Simulation summary

According to DFT-LDA, the (100) surface of Y2S2Se (Immm) (12.0 Å film) has a surface energy per unit area of 1.16 J m-2.